DFT results

r2SCAN+rVV10 run on hexafluoroacetylacetone (enol) adsorbed on bare GaN(10-10), coverage 1.01 per nm², intact (remark: at best metastable, as a reacted form is lower in r2SCAN+rVV10) finished: shortest bond from adsorbate C to surface Ga = 2.13 Å, shortest bond from adsorbate O to surface Ga = 1.97 Å, shortest bond from adsorbate C to surface N = 1.53 Å, shortest hydrogen bond (O-H···N, from the adsorbate's H to the acceptor) = 1.52 Å